Calculated properties

HfTi2N3 (Pnma), (102) surface | DFT (r2SCAN) | surface formation energy 1.62 J m⁻²
Rb2O2 (Immm, orthorhombic) | hybrid DFT (HSE06) | computed bandgap 3.39 eV
MgCrO4 (P63mc, hexagonal) | DFT (r2SCAN) | computed bandgap 2.84 eV
CsCl-type TiRu, uranium dissolved at low concentration | DFT (r2SCAN) | solution energy of U 0.81 eV | ΔH_sol(U) at saturation 1.48 eV | ΔV_rel(U) 9.3 Å3 | E_bind(U–vac) 0.87 eV